zincblende SiC, carbon-site tin (Sn_C), q = +2, 2S = 2, no scattering by free electrons or holes / PBEsol (partly with r2SCAN force constants) + T-matrix and Boltzmann transport (remark: the same calculation in r2SCAN missed its lab check on dopants that give free carriers; the defect's scattering is probably a little low; leaves out scattering by the defect's spin or reorientation; may not be converged in the phonon mesh; rough, as its electronic state depends on the k-points) / lattice thermal conductivity κ_L (300 K, 1e17 defects/cm³) 478 W/mK / κ_L at 300 K with 1 × 10¹⁸ defects/cm³ 448 W/mK / κ_lat(300 K) at a defect concentration of 1×10¹⁹ cm⁻³ 327 W/mK / lattice thermal conductivity at 300 K for a defect concentration of 1 × 10²⁰ cm⁻³ 139 W/mK
amorphous In-Zn oxide (In:Zn = 1:3), O atom (bonded to 2 In and 2 Zn; 2.97 Å from the defect) at an O vacancy holding one H (charge -1; as H on metal; the missing O was bonded to 1 In and 3 Zn; nearest metals In at 1.5 Å, Zn at 1.8 Å, Zn at 1.9 Å, Zn at 2.2 Å and In at 3.3 Å) / r²SCAN (remark: such values missed their lab check; a learned potential made the glass; it may ionize in a larger cell; metals trap two of the electrons, and in HSE06 such forms are almost never as stable as charge +1) / C_Q(¹⁷O) 2.49 MHz / EFG asymmetry parameter η 0.48
Re_Ni substitutional defect in amorphous Ni60Nb40, average over sites / RPBE on r2SCAN geometries (remark: not checked against measurements; a learned potential made the glass; only 2 sites gave a value; sites were chosen for an easy hop of the host's atom) / binding energy to a neighboring Ni vacancy (positive = attractive) 0.06 eV / barrier to jump into a neighbouring Ni vacancy 0.23 eV
N(CH3)2(ads) → CH3NCH2(ads) + H(ads) on Al3Ti(110) (Al termination, C precoverage 11.4 nm⁻²), A = 1.4 nm² / rev-vdW-DF2 (remark: this method missed its lab check on clean surfaces' barriers; the surface itself rearranges; an adsorbed state may be short-lived; the barrier may be too high, as the path starts above the reactants' lowest state; may include a further rebuilding of the surface) / barrier height from the adsorbed reactant to the transition state 1.24 eV
α-quartz SiO2 in P3221, Al on Si's site next to a vacancy of O, net spin 1 μB at charge 0 and 0 μB at charge -1 / HSE06 (remark: one charge is never the lowest (negative U)) / offset ΔQ of the potential energy curve minima for charge states 0 and -1 2.81 amu^½ Å / maximum atomic displacement between charge states 0 and -1 0.37 Å
perovskite-type BaTiO3 with 1 Ca on the Ti sublattice and 1 vacancy on the O sublattice per 8 formula units, lowest in energy of the arrangements tried, cell shape and volume relaxed, space group P1 / r2SCAN+rVV10 (remark: not checked against measurements; functionals give different space groups) / maximum Ti displacement from the ideal position 0.34 Å / maximum Ca displacement from the ideal position 0.08 Å
B_Si at the coincidence-site interface between C54 TiSi2(001) and bcc-Ta(110), substituting for Si 0.4 Å from the interface plane, one solute atom per 1.18 nm², matched at 6:15 surface cells, rotated by 10.7°, Ta strained by 1.6% and 0.2%, with a the shortest axis and c the longest / r²SCAN (remark: not checked against measurements; an idealized interface, with no sites tried inside the Ta; may depend strongly on the coverage) / segregation energy from substitutional solution in the TiSi2 bulk (negative when the solute is bound) -1.11 eV
subsurface interstitial O under the stepped Ir(211) surface, 1.4 O atoms/nm², most stable site up to 2.15 Å deep / rev-vdW-DF2 / height of the oxygen atom over the uppermost atoms of the pristine surface -1.96 Å / shortest O–Ir distance 1.99 Å / atoms-in-molecules (AIM) charge of oxygen -0.82 e